First-principles data

According to r2SCAN+rVV10, C1 V2 [P3̄m1] has a formation enthalpy of -0.58 eV/atom. In the lab, C1 V2 (phase not stated) shows a formation enthalpy of -147.4 kJ/mol.
At the r2SCAN meta-GGA level, O7 Sb1 Sm3 [Cmcm] (remark: without LO-TO splitting) shows a top zone-centre optical mode of 757 cm^-1.
According to r2SCAN meta-GGA, Cu1 Li1 O4 Sn1 [C2/m] has a ρ_calc of 5.32 g/cm3, a decomposition energy (negative if stable) of 61 meV/atom and an atomisation energy per atom of 4.34 eV/atom.
According to r2SCAN meta-GGA, a (010)-oriented surface of O48 Os1 Pb16 Ti3 Zr12 [P1] has a specific surface energy of 1.16 J m-2.
At the r2SCANh level, Ag8 Ca1 Ga8 S32 Zn15 [I4̄] shows a volume per atom of 20.8 Å3/atom.
At the r2SCAN meta-GGA level, Al24 Cr1 O48 Y7 [C2] shows a formation enthalpy of -3.38 eV/atom.
According to r2SCAN meta-GGA, Cs1 Ga1 P1 [C2/m] has a formation enthalpy of -0.49 eV/atom.
At the r2SCAN meta-GGA level, a (100)-oriented surface of Ag4 Ba1 Ga2 [Cmmm] shows a workfunction of 3.61 eV.
According to r2SCAN meta-GGA, Co2 O7 Sr3 [Ccce] has a volume per atom of 12.0 Å3/atom.
According to r2SCAN with independent particles and HSE06's gap, at long wavelengths, As12 Sn3 Sr14 [R3] (gap: HSE06, wavelength: 589, thickness: 500) has an index of refraction n(λ → ∞) at the independent-particle level of 3.06 and a long-wavelength birefringence in the independent-particle approximation of 0.097.
According to r2SCAN meta-GGA, N4 Sm1 Th3 [Pm3̄m] has a formation enthalpy of -1.75 eV/atom.
At the r2SCAN meta-GGA level, BiCd2AlO6 [R3] shows a rigidity modulus of 51 GPa and a modulus of elasticity of 138 GPa.
At the r2SCAN meta-GGA level, Cu1 Sc1 Si1 [Pnma] shows a formation enthalpy of -0.69 eV/atom.
According to r2SCAN meta-GGA, MgBeTe2 [I-42d] has a ρ_calc of 4.32 g/cm3, a decomposition energy (negative if stable) of 39 meV/atom and an atomisation energy per atom of 3.24 eV/atom.
At the HSE06 hybrid DFT level, Ag1 O48 Si15 Zn16 [P1] shows a calculated band gap of 1.76 eV.
According to r2SCAN+rVV10, a (31̄2̄1)-oriented surface of O4 Sn1 Zn2 [R3̄] (remark: a learned potential puts a cut that couldn't be used 0.08 J/m² lower) has an electron affinity χ from a semilocal functional of 4.72 eV and an IE (semilocal DFT) of 6.42 eV. Measurements on O4 Sn1 Zn2 (Fd-3m) find an electron affinity of 4.33 eV and an ionisation energy of 7.94 eV.